Computed values

According to DFT-r2SCAN, O at the symmetric tilt GB in hcp Ru with boundary plane (10-13) and tilt axis [1-210] (interstitial, 1.5 solute atoms per nm²) has a minimum O-Ru internuclear distance of 1.95 Å, a net atomic charge of the O solute from Bader analysis of -1.01 e and an expansion normal to the boundary relative to the clean boundary of 0.07 Å.